Computed values

r²SCAN+rVV10 run on hydroxylated monoclinic HfO2(-111) surface (2.3 terminal OH/nm², 2.3 bridging OH/nm²), surface Hf atom (bonded to 6 O, and to N of the adsorbate; 1.6 Å below the adsorbate-free surface's top heavy atom) beside intact adsorbed imidazole, coverage 0.76 per nm² finished: smallest bonded Hf–O distance = 2.05 angstrom, max. Hf-O bond distance = 2.24 angstrom, r(Hf_surf–N_ads) = 2.33 angstrom
r²SCAN+rVV10 run on α-cristobalite SiO2(101) surface with 4.9 single silanol groups per nm², Hf atom (in C3H11HfO3Si; bonded to 3 O, and to 2 O of the surface) of the adsorbed product of the step Hf-O-H* + SiMe3(NMe2) → Hf-O-SiMe3* + HNMe2 (earlier: HfCl4 binds at O-H and loses Cl as HCl, then H2O replaces the grafted group's Cl with OH, releasing HCl (three times)), coverage 0.61 per nm² (remark: the product may have lower forms) finished: smallest bonded Hf–O distance = 1.92 angstrom, max. Hf-O bond distance = 2.02 angstrom, min. Hf-O bond length (to surface) = 1.94 angstrom, d_max(Hf–O) to the surface = 2.40 angstrom, z coordinate relative to the highest non-hydrogen atom of the slab without adsorbate = 1.2 angstrom